{"formula": "Na2ScInCl6", "sg": "R3", "case": "+0.75% uniaxial strain along [1-100]", "xc": "PBEsol", "energy relative to the unstrained cell [meV/atom]": 0.049, "uniaxial stress, positive in tension [GPa]": 0.118}
{"formula": "MgPtNiIn", "sg": "F-43m", "case": "-1% uniaxial strain along [111]", "xc": "PET-OMAD-S (machine-learned potential)", "energy relative to the unstrained cell [meV/atom]": 0.945, "uniaxial stress, positive in tension [GPa]": -1.993}
{"formula": "SrZnBiF", "sg": "P4/nmm", "case": "+0.5% biaxial strain in the (001) plane", "xc": "r2SCAN", "energy relative to the unstrained cell [meV/atom]": 0.309, "mean in-plane stress, positive in tension [GPa]": 0.425}
{"formula": "HgPb3Se2Te2", "sg": "Cmmm", "case": "-1.2% biaxial strain in the (010) plane", "xc": "GFN1-xTB (tight binding)", "energy relative to the unstrained cell [meV/atom]": 6.370, "mean in-plane stress, positive in tension [GPa]": -3.205}
{"formula": "L12 PtCo3", "case": "-2.4% biaxial strain in the (110) plane, other dimensions held", "xc": "MEAM (force field)", "energy relative to the unstrained cell [meV/atom]": 24.64, "mean in-plane stress, positive in tension [GPa]": -13.90}
{"formula": "Cs2NaZnF6", "sg": "Fm-3m", "case": "-0.5% biaxial strain in the (111) plane", "xc": "HSE06", "energy relative to the unstrained cell [meV/atom]": 0.180, "mean in-plane stress, positive in tension [GPa]": -0.361}
{"formula": "CoNi5", "sg": "P2/m", "case": "+0.5% biaxial strain in the (100) plane", "xc": "SevenNet-l3i5 (machine-learned potential)", "energy relative to the unstrained cell [meV/atom]": 0.649, "mean in-plane stress, positive in tension [GPa]": 1.920}
{"formula": "Fe2TeSeS2", "sg": "Pm", "case": "+3% biaxial strain in the (100) plane, other dimensions held", "xc": "PBEsol", "energy relative to the unstrained cell [meV/atom]": 26.60, "mean in-plane stress, positive in tension [GPa]": 8.589, "density of states within about 0.2 eV of the Fermi level [states/eV per atom]": 0.348}
{"formula": "Hf2FePtSb2", "sg": "I-42d", "case": "+1.2% biaxial strain in the (001) plane", "xc": "r2SCAN+rVV10", "energy relative to the unstrained cell [meV/atom]": 5.065, "mean in-plane stress, positive in tension [GPa]": 3.382}
{"formula": "Rh4NiCu5", "sg": "P3m1", "case": "+1% biaxial strain in the (0001) plane, other dimensions held", "xc": "PET-OMat-S (machine-learned potential)", "energy relative to the unstrained cell [meV/atom]": 3.388, "mean in-plane stress, positive in tension [GPa]": 4.066}
{"formula": "rock-salt CdS", "sg": "Fm-3m", "case": "+1.2% biaxial strain in the (111) plane", "xc": "r2SCAN", "energy relative to the unstrained cell [meV/atom]": 2.092, "mean in-plane stress, positive in tension [GPa]": 1.611}
{"formula": "Mg4CuGa", "sg": "I422", "case": "+2.4% biaxial strain in the (110) plane, other dimensions held", "xc": "PBEsol", "remark": "doubtful", "energy relative to the unstrained cell [meV/atom]": 7.803}
{"formula": "SnGe2SSe5", "sg": "Cm", "case": "+2.4% biaxial strain in the (001) plane, other dimensions held", "xc": "PET-OMat-S+D3(BJ) (machine-learned potential)", "energy relative to the unstrained cell [meV/atom]": 11.64, "mean in-plane stress, positive in tension [GPa]": 3.195}
{"formula": "Mn3Pt", "sg": "P-4m2", "case": "+3% biaxial strain in the (100) plane", "xc": "MACE-MPA-0 (machine-learned potential)", "remark": "doubtful", "energy relative to the unstrained cell [meV/atom]": 10.98, "mean in-plane stress, positive in tension [GPa]": 3.727}
{"formula": "Cs2PdS2", "sg": "Cmc21", "case": "-3.6% biaxial strain in the (100) plane, other dimensions held", "xc": "PET-OMat-S (machine-learned potential)", "energy relative to the unstrained cell [meV/atom]": 17.79, "mean in-plane stress, positive in tension [GPa]": -2.806}
{"formula": "ScIn3AlN5", "sg": "Imm2", "case": "+3% biaxial strain in the (001) plane, other dimensions held", "xc": "PBEsol", "energy relative to the unstrained cell [meV/atom]": 24.04, "mean in-plane stress, positive in tension [GPa]": 8.548}
{"formula": "Si5C2Ge3", "sg": "R3m", "case": "+6.75% shear strain between [11-20] and [1-100]", "xc": "MACE-MPA-0 (machine-learned potential)", "energy relative to the unstrained cell [meV/atom]": 5.602, "shear stress [GPa]": 1.595}
{"formula": "In4Al3Sb2As5", "sg": "R3m", "case": "-1.6% biaxial strain in the (10-10) plane", "xc": "r2SCAN", "energy relative to the unstrained cell [meV/atom]": 5.075, "mean in-plane stress, positive in tension [GPa]": -1.875}
{"formula": "PtCu3", "sg": "Pm-3m", "case": "+2% biaxial strain in the (110) plane", "xc": "PET-MAD-S 1.6 (machine-learned potential)", "energy relative to the unstrained cell [meV/atom]": 9.434, "mean in-plane stress, positive in tension [GPa]": 5.948}
{"formula": "D019 Ti3Al", "case": "-1.2% biaxial strain in the (10-10) plane", "xc": "EAM (force field)", "energy relative to the unstrained cell [meV/atom]": 3.507, "mean in-plane stress, positive in tension [GPa]": -2.772}
{"formula": "Cr2NbWN4", "sg": "P3m1", "case": "+0.8% biaxial strain in the (0001) plane", "xc": "r2SCAN", "remark": "doubtful", "energy relative to the unstrained cell [meV/atom]": 2.208}
{"formula": "Hf4N3", "sg": "C2/m", "case": "-2% biaxial strain in the (001) plane", "xc": "PET-OMAD-S (machine-learned potential)", "energy relative to the unstrained cell [meV/atom]": 12.50, "mean in-plane stress, positive in tension [GPa]": -8.069}
{"formula": "CuTa2O6", "sg": "P42/mnm", "case": "-3% uniaxial strain along [110]", "xc": "PET-OMat-S (machine-learned potential)", "energy relative to the unstrained cell [meV/atom]": 4.122, "uniaxial stress, positive in tension [GPa]": -4.979}
{"formula": "chalcopyrite AgInSe2", "sg": "I-42d", "case": "+0.5% biaxial strain in the (110) plane", "xc": "PBEsol", "energy relative to the unstrained cell [meV/atom]": 0.306, "mean in-plane stress, positive in tension [GPa]": 0.376}